| formula | theory | remark | hole barrier height [eV] |
|---|---|---|---|
| amorphous ZrO2 with a crystalline WYC2 metal gate | r²SCAN with HSE06 band edges | a learned potential made the glass; doubtful | 4.252 |